Simulation summary

monoclinic HfO₂ (space group P2₁/c, #14), complex formed by nitrogen at an interstitial site and a substitutional tantalum impurity at the hafnium site, charge -3, spin 1/2, about C1 symmetry, nucleus: Hf with 7 O at 2.04 to 2.65 Å and 1 N at 2.14 Å, 3.02 Å from the atom with the most spin | hybrid DFT (HSE06) (remark: hardly checked against measurements for such a metal; the isotropic part lacks core polarization) | ¹⁷⁷Hf principal hyperfine coupling constant (smallest in magnitude): -10.6 MHz | ¹⁷⁷Hf principal hyperfine coupling constant (middle by magnitude): -12.3 MHz | ¹⁷⁷Hf HFC principal value Aii (greatest in magnitude): -14.8 MHz
(0001)-oriented α-quartz SiO₂ with 2 F in place of each of 3.5 O atoms per nm² of its originally bare, siloxane-bridged surface, 1.44 nm² cell | r2SCAN+rVV10 (remark: a rebuilt layer, which a real surface needn't reach) | ΔE_vac vs. the unmodified surface (referenced to the potential deep in the slab): 0.49 eV